Simulation summary

a-InGaZnO₄, O atom (bonded to 3 In and 1 Ga at 1.90 to 2.28 Å), no defects, quench #2 by r2SCAN with semicore states (remark: such values missed their lab check; a learned potential made the glass) -> ¹⁷O QCC (C_Q) 3.11 MHz